Simulation summary

Pt₃La in Pm3̄m, (111) surface plane / DFT-r2SCAN / electron work function 3.73 eV
Ta2MoN3 in P-62m, (10-10) surface / DFT-r2SCAN / electron work function 4.62 eV
Be₆Ni₅ in Immm, (100) surface plane, NM calculation / DFT-r2SCAN / electron work function 5.01 eV
PtIr₇B₈Br in Pmmn, (001) surface plane / DFT-r2SCAN / electron work function 5.25 eV
Zr2Fe3Ni in Pmma, (110) surface / DFT-r2SCAN / electron work function 3.66 eV
Y₅Ge₃C in P6₃/mcm, (0001) surface plane / DFT-PBEsol / electron work function 2.62 eV
W₃TaHf₂ in P3̄m1, (112̄2) surface plane / DFT-r2SCAN / electron work function 3.88 eV
Rh2CuGa4 in R-3m, (01-15) surface / DFT-r2SCAN / electron work function 4.63 eV
CaCuGe3 in Pm-3n, (110) surface / DFT-r2SCAN / electron work function 3.56 eV
Ti₆O in P3̄1c, (112̄2) surface plane / DFT-r2SCAN / electron work function 3.93 eV
ZrSi2-type titanium digermanide, (131) surface plane / DFT-r2SCAN / electron work function 4.47 eV
Ir₈Fe in I4/mmm, (301) surface plane / DFT-r2SCAN / electron work function 5.45 eV
Ti3O in P-31c, (11-22) surface / r2SCAN+rVV10 / electron work function 3.87 eV
V₇Te₁₀ in C2/m, (401̄) surface plane / r2SCAN+rVV10 / electron work function 4.88 eV
FeGa in P4/mmm, (201) surface / DFT-r2SCAN / electron work function 4.27 eV
Zr₂ScN₃ in Pnma, (101) surface plane / DFT-r2SCAN / electron work function 1.96 eV
delta-Al₃Pd₂, (0001) surface plane / DFT-r2SCAN / electron work function 4.39 eV
TiNiSi-type OsNbSi, (101) surface plane / DFT-r2SCAN / electron work function 4.36 eV
Fe₂GeAs in P2₁/c, (111̄) surface plane / DFT-r2SCAN / electron work function 4.83 eV
Ti3AlGeSi4 in I41/amd, (110) surface / DFT-r2SCAN / electron work function 4.22 eV
BiCu in Pmma, (001) surface plane / optB86b-vdW / electron work function 4.01 eV
Al₂Cu₂Sr in I4/mmm, (114) surface plane / DFT-r2SCAN / electron work function 3.29 eV
Zn₂CuPt in Fm3̄m, (211) surface plane / r2SCAN+rVV10 / electron work function 4.56 eV
Sc2ZrWRu4 in R-3m, (01-18) surface / DFT (LDA) / electron work function 4.45 eV